* CsK2Sc(PO4)2 [P-3m1]: r²SCAN electronic dielectric permittivity εel (r2SCAN meta-GGA) 2.87
* Ti6Co7Ga16(100) [I4/mmm]: r²SCAN surface energy 1.49 J m-2
* Sc4GeSe3 [P2/c]: r²SCAN ΔEf -1.66 eV atom⁻¹
* ZnSnAsP [I2_12_12_1]: r²SCAN+rVV10 energy separation to the next conduction band at the CBM 0.67 eV, closest approach in energy of the top valence band to the next lower band around the VBM 0.00 eV, effective hole mass mh* along the direction of smallest mass 0.36 m_0, hole effective mass in the heaviest direction 0.40 m_0, abs(Ev↑ − Ev↓) 0.00 eV, energy separation between the highest and second-highest valence bands at the VBM k-point 0.03 eV
* Co2TiSn [P4/mmm], (210) surface: r²SCAN surface energy 1.70 J m-2
* K3I2Br(10-13) [P-3m1]: r²SCAN+rVV10 surface energy 0.23 J m-2
* NiPdSi [P-62m]: r²SCAN G-modulus 70 GPa, elastic modulus 189 GPa
* Zn2GeSe4 [I-42m]: HSE06+D3 calculated Eg 2.64 eV
* A15 Ta3Sn(110): r²SCAN+rVV10 surface energy 2.52 J m-2
* ZrTaN2(110) [P4/mmm]: LDA E_vac − EF 2.94 eV
* Lu16Bi15MoO48 [R3]: r²SCAN ΔEf -2.53 eV atom⁻¹
* SrPtGa [P2_13]: r²SCAN total magnetic moment per atom 0.00 Bohr magnetons per atom
* Sc2CoP [Amm2]: r²SCAN crystal density 4.46 g/cm3, energy relative to competing phases 36 meV per atom, energy of cohesion 5.00 eV atom⁻¹, total density of states (TDOS) at EF 0.44 per eV per atom
* InWO4 [P-1]: PBEsol G-modulus 72 GPa, elastic modulus 189 GPa
* Pb4SeCl6 [Cm]: HSE06 calculated smallest direct band-gap energy Eg,dir 2.88 eV
* Zr3Pt3Sb4 [I-43d], Sc_Pt defect: the study of a defect (r²SCAN, against HSE06's band edges) ΔHf of the defect at EF = E_VBM + Eg/2 in its most favorable growth limit 4.12 eV